Computed values

At the r²SCAN ΔSCF on r²SCAN+rVV10 geometries level, a surface Pt atom (bonded to 9 Pt, and to O of the adsorbate; 0.1 Å above the adsorbate-free surface's top heavy atom) beside intact adsorbed HCOOH on clean Pt(111) surface (0.94 nm⁻² coverage) shows a BE(Pt 4f7/2) relative to the Fermi edge with single-line experimental calibration of 71.06 eV, a binding energy offset of the platinum 4f7/2 photoemission peak from the substrate's own peak of 0.00 eV, a ΔBE_initial(Pt 4f7/2) vs. substrate peak of 0.01 eV and a final-state contribution to the Pt 4f7/2 core-level shift relative to the substrate peak of -0.01 eV.